Crystal & Space group & Case & Method & Median free path (heat carriers) [nm] & Median speed (heat carriers) [km/s] & Median lifetime (heat carriers) [ps] \\
\hline
Cr$_{2}$TiO$_{4}$ & I4$_{1}$/amd, #141 & at 300 K & r2SCAN+U & 14 & 3.1 & 5.0 \\